r²SCAN predicts that ZrGeTe3Se in P2_1/m, no. 11 has a hole mass anisotropy ratio m*_max/m*_min in the layer plane of 51.0 and a lightest in-plane hole effective mass of 0.18 m0.

r²SCAN gives CaCuGa3 in I4mm, no. 107 a density of 5.67 g/cc, an energy above the lowest-energy combination of other phases of -7 meV per atom, a cohesive energy Ec of 3.33 eV atom⁻¹ and a DOS(EF) of 0.31 per eV per atom.

r²SCAN predicts that Sr2HoSbO6 in P2_1/c, no. 14 has an atomic volume of 14.0 Å^3/atom.

HSE gives GaAl11O17 in P63/mmc a calculated electronic band gap of 5.62 eV.

As measured, La2O3 (P-3m1) has an electronic permittivity of 4 (from refractive index squared). r²SCAN predicts that hexagonal La2O3 in P-3m1 has an ε_inf of 4.45, a lowest optic-mode frequency ω_opt,min of 102 cm⁻¹ and a highest phonon frequency of 558 cm⁻¹.

r2SCAN, for the best-conducting or the mean polarisation gives KTl2Bi in Fm-3m, no. 225 (remark: above a zero of ε1 at 0.37 eV that is too damped to count) an Epl of the lowest plasmon mode (best-conducting or average polarization) of 10.96 eV.

r²SCAN gives olivine-type Mg2SnSe4 a density of 4.52 g/cc, an energy above the lowest-energy combination of other phases of 5 meV per atom and a cohesive energy Ec of 3.42 eV atom⁻¹.

r²SCAN predicts that Ba2Hg in I4/mmm has an e-ph-limited resistivity at 300 K, minimised over current direction of 36.96 uOhm cm, a maximum-to-minimum directional resistivity ratio of 1.22, a Ziman resistivity ρe-ph at T = 77 K (r²SCAN) of 9.31 uOhm cm, a phonon-limited (1/ρ)(dρ/dT) at T = 300 K from r2SCAN of 0.337 % per K, a Drude relaxation time at 300 K (r2SCAN) of 9.8 fs and an unscreened plasma frequency ωp from the r²SCAN functional of 3.56 eV.